{"compound": "tetragonal Y3Ni2O6", "space_group": "I4/mmm", "method": "TM", "remark": "doubtful: it includes the strain energy of another functional's geometry", "formation energy [eV per atom]": -2.7}